First-principles data

When Cd2BrCl3 in Fmm2 is calculated with RPBE+D3 (remark: doubtful: it includes the strain energy of another functional's geometry), the alloy formation enthalpy from the P-4m2 parent compounds CdCl2 and CdBr2 is 2.563 meV/atom.